Computed values

rVV10 gives C4H10Se (P21) (at 2 GPa) a longest Se–X distance (X = first-shell neighbor) of 1.490 angstrom and a change in cell volume of -11.83 %.
r²SCAN gives In$_2$TeSe (Fmmm) (ε$_{biax}$ = -0.75% in the (010) plane) a longest Se–X distance (X = first-shell neighbor) of 2.626 angstrom and a relative change in the (010) interplanar spacing of 0.532 %.
r²SCAN predicts that Ag$_2$SnSbSe$_4$ (P2/m) (ε$_{biax}$ = -2.4% in the (001) plane) has a longest Se–X distance (X = first-shell neighbor) of 2.880 angstrom and a relative change in the (001) interplanar spacing of 2.630 %.
HSE06 predicts that Pb$_2$MgSe$_3$ (Immm) (ε$_{biax}$ = +1% in the (001) plane) has a longest Se–X distance (X = first-shell neighbor) of 3.163 angstrom and a relative change in the (001) interplanar spacing of -0.669 %.
PBEsol predicts that AsSbSeTe$_2$ (C2) (under an applied pressure of 1 GPa) has a longest Se–X distance (X = first-shell neighbor) of 2.694 angstrom and a change in cell volume of -3.647 %.
r²SCAN predicts that Ga2TeSe2 (P1) (+2.4% biaxial strain in the (001) plane) has a longest Se–X distance (X = first-shell neighbor) of 2.506 angstrom and a relative change in the (001) interplanar spacing of -0.680 %.
r²SCAN predicts that La$_8$Pd$_2$Se$_2$S$_3$O (C2/m) (under an applied pressure of 4.5 GPa) has a longest Se–X distance (X = first-shell neighbor) of 3.118 angstrom and a change in cell volume of -5.253 %.
HSE06 predicts that Mg$_2$ZnHgSe$_4$ (Cm) (uniaxial strain ε = -1% along [100]) has a longest Se–X distance (X = first-shell neighbor) of 2.665 angstrom and a ⟨ε$_⊥$⟩ of 0.301 %.
HSE06 predicts that CdHg$_2$S$_2$Se (Cmc2$_1$) (under an applied pressure of 4.5 GPa) has a longest Se–X distance (X = first-shell neighbor) of 2.614 angstrom and a change in cell volume of -6.653 %.
r²SCAN gives Cu$_2$ZnSnS$_3$Se (Cc) (ε$_{biax}$ = +3% in the (001) plane) a longest Se–X distance (X = first-shell neighbor) of 2.593 angstrom and a relative change in the (001) interplanar spacing of -2.564 %.
HSE06 predicts that CaMg$_5$Se$_6$ (C2/m) (ε$_{biax}$ = -0.8% in the (100) plane) has a longest Se–X distance (X = first-shell neighbor) of 2.871 angstrom and a relative change in the (100) interplanar spacing of 0.483 %.
r²SCAN+rVV10 gives TaCoSe$_5$ (Cmcm) (uniaxial strain ε = +0.75% along [100]) a longest Se–X distance (X = first-shell neighbor) of 2.647 angstrom and a ⟨ε$_⊥$⟩ of -0.244 %.
r²SCAN predicts that Y$_4$SeTe$_5$ (C2/m) (ε$_{biax}$ = -2.4% in the (010) plane) has a longest Se–X distance (X = first-shell neighbor) of 3.047 angstrom and a relative change in the (010) interplanar spacing of 1.309 %.
HSE06+D3 predicts that Mo$_3$S$_4$Se$_2$ (Cm) (under an applied pressure of 2 GPa) has a longest Se–X distance (X = first-shell neighbor) of 2.499 angstrom and a change in cell volume of -4.601 %.
r²SCAN+D3(BJ) gives MoSe$_2$ (P2$_1$/m) (ε$_{biax}$ = -1.2% in the (001) plane) a longest Se–X distance (X = first-shell neighbor) of 2.624 angstrom and a relative change in the (001) interplanar spacing of 1.332 %.
HSE06 gives Sr$_2$CaSe$_3$ (Cmcm) a longest Se–X distance (X = first-shell neighbor) of 3.151 angstrom.